Computed values

ordered Mg₀.₂₅Cd₀.₅Zn₀.₂₅O [No. 156] by DFT-PBE -> hole conductivity effective mass (directional harmonic mean) 0.332 m0, Hill shear modulus 28.17 GPa, Hill Young's modulus E_H 77.33 GPa, elastic tensor component C11 132.7 GPa, elastic tensor component C12 76.72 GPa